PBE gives a sheet of InGaSSe (remark: doubtful) an electron affinity of 3.89 eV. PBEsol predicts that Ga substituting for Zn (site 4 of 5) in MgZn5O6 (P3m1) (6.67% Ga) has a lattice parameter a of 3.252 Å, a lattice parameter c of 15.65 Å, an average nearest-neighbor distance at the 4-coordinate dopant site of 1.888 Å and an atomic volume change ΔΩ/Ω0 of 0.666 %. LDA predicts that a sheet of W2MoS5Se (Cm) (1 layer) (remark: doubtful) has a valence band maximum below the vacuum level of 6.05 eV. LDA predicts that the (11-20) surface of wurtzite SiGe (P63mc) (9.9 Å film, hydrogen-capped) (remark: doubtful: it includes the strain energy of another functional's geometry) has a surface energy γ relative to the bulk crystal and gas-phase H2 of 0.120 J m⁻².